formula	system	method	remark	result
orthorhombic Pca2₁ HfO2	(011) film, +3% biaxial strain, single domain, axis 1 = long axis, axis 3 ∥ P (fluorite reference)	r2SCAN+rVV10	not checked against measurements	piezoelectric coefficient e33 -2.14 C/m²; piezoelectric coefficient e31 -4.24 C/m²; piezoelectric coefficient e32 -2.23 C/m²; piezoelectric coefficient e15 -0.77 C/m²; piezoelectric coefficient e24 0.47 C/m²
polar orthorhombic (Pca21) ZrO2 with Yb on 12.5% of the cation sites and compensating vacancies on 3.12% of the O sites	stress-free, one quasi-random Zr28Yb4O62 cell, single domain, axis 1 the long one and 3 along the polarization as counted from fluorite	HSE06	not checked against measurements; the polar phase is strongly distorted; functionals disagree widely	piezoelectric coefficient e33 -0.22 C/m²
Hf0.5Zr0.5O2:(Ga,F) in the polar Pca2₁ phase, 6.25% cation-site Ga and 3.12% anion-site F	cell and ions relaxed to zero stress, single Hf15Zr15Ga2O62F2 SQS cell, single-domain state, 1 along the long axis, 3 along P measured from the fluorite phase	HSE06	not checked against measurements	piezoelectric coefficient e33 -1.45 C/m²; piezoelectric coefficient e31 -2.43 C/m²; piezoelectric coefficient e32 -1.62 C/m²; piezoelectric coefficient e15 -0.53 C/m²; piezoelectric coefficient e24 0.64 C/m²
polar orthorhombic (Pca21) HfO2 with In on 12.5% of the cation sites and Ta on 12.5% of the cation sites	cell and ions relaxed to zero stress, single Hf24In4Ta4O64 SQS cell, single-domain state, 1 along the long axis, 3 along P measured from the fluorite phase	r2SCAN	not checked against measurements	piezoelectric coefficient e33 -1.51 C/m²; piezoelectric coefficient e31 -2.66 C/m²; piezoelectric coefficient e32 -1.58 C/m²; piezoelectric coefficient e15 -0.43 C/m²; piezoelectric coefficient e24 0.58 C/m²
wurtzite-structure GaN containing 4.17 at.% magnesium and 4.17 at.% germanium relative to total cations	no applied stress, one SQS realization with cell contents Ga44Mg2Ge2N48, uniformly poled (one domain)	r2SCAN+rVV10	not checked against measurements	piezoelectric coefficient e33 0.81 C/m²; piezoelectric coefficient e31 -0.44 C/m²; piezoelectric coefficient e15 -0.32 C/m²; thin-film piezoelectric stress constant e31,f (clamped) -0.65 C/m²
wurtzite AlN with Mg on 8.33% of the cation sites and Ti on 8.33% of the cation sites	(0001) film at -2% biaxial strain, one quasi-random Al40Mg4Ti4N48 cell, single domain	r2SCAN	not checked against measurements	piezoelectric coefficient e33 1.33 C/m²; piezoelectric coefficient e31 -0.69 C/m²; piezoelectric coefficient e15 -0.39 C/m²; thin-film piezoelectric stress constant e31,f (clamped) -1.11 C/m²
Pca21-phase Hf0.5Zr0.5O2 doped with 6.25% La and 6.25% Sc (cation-site basis) and containing 3.12% compensating O vacancies (O-site basis)	cell and ions relaxed to zero stress, single Hf14Zr14La2Sc2O62 SQS cell, single-domain state, 1 along the long axis, 3 along P measured from the fluorite phase	LDA	not checked against measurements; the polar phase is strongly distorted	piezoelectric coefficient e33 -0.28 C/m²; piezoelectric coefficient e31 0.79 C/m²; piezoelectric coefficient e32 -0.58 C/m²; piezoelectric coefficient e15 0.35 C/m²; piezoelectric coefficient e24 0.91 C/m²
wurtzite AlN with La on 16.7% of the cation sites	(0001) film at -2% biaxial strain, one quasi-random Al40La8N48 cell, single domain	r2SCAN+rVV10	not checked against measurements	piezoelectric coefficient e33 0.88 C/m²; piezoelectric coefficient e31 -0.70 C/m²; piezoelectric coefficient e15 -0.71 C/m²; thin-film piezoelectric stress constant e31,f (clamped) -0.99 C/m²
wurtzite-structure GaN containing 16.7 at.% calcium and 16.7 at.% hafnium relative to total cations	(0001)-oriented film at 0% biaxial strain, single Ga32Ca8Hf8N48 special quasirandom structure, monodomain	LDA	not checked against measurements	piezoelectric coefficient e33 1.51 C/m²; piezoelectric coefficient e31 -0.60 C/m²; piezoelectric coefficient e15 -0.32 C/m²; thin-film piezoelectric stress constant e31,f (clamped) -1.41 C/m²
wurtzite Zn0.67Mg0.33O with aluminum substituted on 12.5% of cation sites and a compensating cation-vacancy concentration of 6.25% of cation sites	no applied stress, one SQS realization with cell contents Zn23Mg16Al6O48, uniformly poled (one domain)	PBEsol	not checked against measurements	piezoelectric coefficient e33 1.56 C/m²; piezoelectric coefficient e31 -0.59 C/m²; piezoelectric coefficient e15 -0.42 C/m²; thin-film piezoelectric stress constant e31,f (clamped) -1.49 C/m²
wurtzite AlN:Mg,Hf (25 cation% Mg, 25 cation% Hf, substituted only in every second basal plane)	unstrained single-domain Al24Mg12Hf12N48 supercell	LDA	not checked against measurements	piezoelectric coefficient e33 2.32 C/m²; piezoelectric coefficient e31 -0.59 C/m²; piezoelectric coefficient e15 -0.37 C/m²; thin-film piezoelectric stress constant e31,f (clamped) -2.18 C/m²
orthorhombic Pca2₁ ZrO2	(101) film, -3% biaxial strain, single domain, axis 1 = long axis, axis 3 ∥ P (fluorite reference)	LDA	not checked against measurements	piezoelectric coefficient e33 -2.47 C/m²; piezoelectric coefficient e31 -1.11 C/m²; piezoelectric coefficient e32 -2.52 C/m²; piezoelectric coefficient e15 -0.17 C/m²; piezoelectric coefficient e24 0.73 C/m²
polar Pca2₁ phase of Hf0.5Zr0.5O2 with 6.25 cat.% Mg and compensating vacancies on 3.12% of O sites	coherently strained (001) film, 0% biaxial, disorder represented by one Hf15Zr15Mg2O62 quasirandom cell, single ferroelectric domain, 1-axis long, 3-axis parallel to the fluorite-referenced polarization	r2SCAN+rVV10	not checked against measurements	piezoelectric coefficient e33 -0.73 C/m²; piezoelectric coefficient e31 -0.52 C/m²; piezoelectric coefficient e32 -1.13 C/m²; piezoelectric coefficient e15 0.06 C/m²; piezoelectric coefficient e24 0.76 C/m²
wurtzite-structure GaN containing 12.5 at.% strontium and 12.5 at.% titanium relative to total cations	no applied stress, one SQS realization with cell contents Ga36Sr6Ti6N48, uniformly poled (one domain)	LDA	not checked against measurements	piezoelectric coefficient e33 0.95 C/m²; piezoelectric coefficient e31 -0.33 C/m²; piezoelectric coefficient e15 -0.31 C/m²; thin-film piezoelectric stress constant e31,f (clamped) -0.69 C/m²
wurtzite GaN with Sc on 41.7% of the cation sites, with the dopants filling adjacent basal planes in turn	stress-free, Ga28Sc20N48 cell, single domain	PBEsol	not checked against measurements	piezoelectric coefficient e33 1.09 C/m²; piezoelectric coefficient e31 -0.38 C/m²; piezoelectric coefficient e15 -0.33 C/m²; thin-film piezoelectric stress constant e31,f (clamped) -0.88 C/m²
polar orthorhombic (Pca21) ZrO2 with Sr on 3.12% of the cation sites and compensating vacancies on 1.56% of the O sites	(001) film at -2% biaxial strain, one quasi-random Zr31SrO63 cell, single domain, axis 1 the long one and 3 along the polarization as counted from fluorite	r2SCAN+rVV10	not checked against measurements; functionals disagree widely	piezoelectric coefficient e33 -1.05 C/m²